DFT results

C54 TiSi2, a < b < c axis setting by LAK (remark: not checked against measurements) → ballistic-limit conductance per cross-sectional area, current crossing the (111) plane 0.645 ×10¹⁵ S/m², mean ballistic G/A, averaged over all planes 0.624 ×10¹⁵ S/m²
Mo3NiB3 (Cmcm), r2SCAN structure, axes a < b < c by DFT-PBEsol → ballistic-limit conductance per cross-sectional area, current crossing the (111) plane 0.503 ×10¹⁵ S/m²
NiHfP (Pnma, orthorhombic), after r2SCAN structural relaxation, unit cell with b < a < c by LAK → ballistic-limit conductance per cross-sectional area, current crossing the (111) plane 0.341 ×10¹⁵ S/m²
In4K (I4/mmm, tetragonal), structure optimized with r2SCAN by LAK → ballistic-limit conductance per cross-sectional area, current crossing the (001) plane 0.156 ×10¹⁵ S/m², ballistic-limit conductance per cross-sectional area, current crossing the (100) plane 0.389 ×10¹⁵ S/m², ballistic-limit conductance per cross-sectional area, current crossing the (110) plane 0.370 ×10¹⁵ S/m², ballistic-limit conductance per cross-sectional area, current crossing the (101) plane 0.368 ×10¹⁵ S/m², ballistic-limit conductance per cross-sectional area, current crossing the (111) plane 0.358 ×10¹⁵ S/m²
Pd2LuSi2 (I4/mmm, tetragonal), structure optimized with r2SCAN by r2SCAN with spin–orbit coupling → ballistic-limit conductance per cross-sectional area, current crossing the (001) plane 0.831 ×10¹⁵ S/m², ballistic-limit conductance per cross-sectional area, current crossing the (100) plane 0.578 ×10¹⁵ S/m², ballistic-limit conductance per cross-sectional area, current crossing the (110) plane 0.555 ×10¹⁵ S/m², ballistic-limit conductance per cross-sectional area, current crossing the (101) plane 0.632 ×10¹⁵ S/m², ballistic-limit conductance per cross-sectional area, current crossing the (111) plane 0.578 ×10¹⁵ S/m²
Ru6Nb7B8 (P6/m, hexagonal), structure optimized with r2SCAN by LAK → ballistic-limit conductance per cross-sectional area, current crossing the (0001) plane 0.460 ×10¹⁵ S/m², ballistic-limit conductance per cross-sectional area, current crossing the (10-10) plane 0.211 ×10¹⁵ S/m², ballistic-limit conductance per cross-sectional area, current crossing the (11-20) plane 0.209 ×10¹⁵ S/m², ballistic-limit conductance per cross-sectional area, current crossing the (10-11) plane 0.440 ×10¹⁵ S/m²
AlPt2 (Pnma, orthorhombic), after r2SCAN structural relaxation, unit cell with b < a < c by LAK → ballistic-limit conductance per cross-sectional area, current crossing the (001) plane 0.538 ×10¹⁵ S/m², ballistic-limit conductance per cross-sectional area, current crossing the (100) plane 0.375 ×10¹⁵ S/m², ballistic-limit conductance per cross-sectional area, current crossing the (010) plane 0.488 ×10¹⁵ S/m², ballistic-limit conductance per cross-sectional area, current crossing the (110) plane 0.451 ×10¹⁵ S/m², ballistic-limit conductance per cross-sectional area, current crossing the (101) plane 0.434 ×10¹⁵ S/m², ballistic-limit conductance per cross-sectional area, current crossing the (011) plane 0.515 ×10¹⁵ S/m²
ZrTi2O (Cmmm), r2SCAN structure, axes c < a < b by DFT (r2SCAN) → ballistic-limit conductance per cross-sectional area, current crossing the (111) plane 0.476 ×10¹⁵ S/m²